Calculated properties

[MS-B86bl] YLuSi2 (Amm2) (remark: doubtful: it includes the strain energy of another functional's geometry): heat of formation = -0.8 eV atom⁻¹
[r2SCAN] Ta2Ru4CoNi (P4/mmm), -3% uniaxial strain along [001], other dimensions held (remark: doubtful): strain energy E_s = 15.21 meV/atom
[rev-vdW-DF2] O (P42/mnm), at 6 GPa: net magnetic moment μ = 1.0 Bohr magnetons per atom
[vdW-DF2] permingeatite (Cu3SbSe4): heat of formation = -0.2 eV atom⁻¹ [expt.: formation enthalpy -178.6 kJ/mol, or -0.2314 eV/atom (298 K, EMF)]